Calculated properties

At the DFT-r2SCAN level, the Ta-Fe compound Ta₈Fe (space group I4/mmm) shows an average volume per atom of 17.3 Å^3/atom.